{"formula": "Pb3Ge8Si3", "sg": "Cm", "xc": "PET-OMat-S (machine-learned potential)", "atomic volume [Å³ per atom]": 26.3}
{"formula": "Co2HfSi2", "sg": "I4/mmm", "case": "(1 0 0) surface plane, 5.5 Å thick film", "xc": "PET-OMat-S (machine-learned potential)", "surface energy [J/m2]": 2.44}
{"formula": "L12 ZrIr3", "case": "(1 1 1) surface plane, 11.5 Å thick film", "xc": "BLYP", "near-Fermi-level density of states (DOS, window half-width ≈ 0.2 eV) [states/eV per atom]": 1.012}
{"formula": "ordered BiSbSe0.5Te2.5", "case": "2D slab", "xc": "PBE0@PBE", "calculated largest energy gap near the Fermi level [eV]": 1.577, "calculated HOMO-LUMO energy gap ΔEHL [eV]": 1.577}